The 13 O atoms (those within 4 Å of the defect) at an O vacancy (charge +2; the missing O was bonded to 3 Ga; nearest metals Ga at 2.0 Å, Ga at 2.0 Å, Ga at 2.3 Å, Ga at 2.8 Å and Ga at 3.0 Å) in amorphous InGaO_x (In/Ga = 1/5) was studied in DFT-r2SCAN (remark: not checked against measurements; a learned potential made the glass; without the cell's charged background, about 0.2 eV higher per unit of positive charge), where its initial-state ⟨E_B(defect) − E_B(no defect)⟩ for the O 1s level of the same atoms equals 0.49 eV.
The 9 O atoms (those within 4 Å of the defect) at an O vacancy holding one H (charge +1; as H on metal; the missing O was bonded to 2 Ga and 1 Zn; nearest metals Zn at 1.9 Å, Ga at 2.0 Å, Ga at 2.5 Å, Ga at 3.1 Å and Ga at 3.2 Å) in amorphous GaZnO_x (Ga/Zn = 2/1) was studied in DFT-r2SCAN (remark: not checked against measurements; a learned potential made the glass; without the cell's charged background, about 0.2 eV higher per unit of positive charge), where its initial-state ⟨E_B(defect) − E_B(no defect)⟩ for the O 1s level of the same atoms equals 0.26 eV.
Within DFT-r2SCAN, the 12 non-hydroxyl O atoms (those within 4 Å of the defect) at interstitial H (charge +1; as a hydroxyl; nearest metals In at 2.5 Å, In at 2.5 Å, In at 2.8 Å, In at 3.0 Å and In at 3.1 Å) in amorphous InGaO_x (In/Ga = 2/1) (remark: not checked against measurements; a learned potential made the glass; without the cell's charged background, about 0.2 eV higher per unit of positive charge) is found to have an initial-state ⟨E_B(defect) − E_B(no defect)⟩ for the O 1s level of the same atoms of 0.13 eV.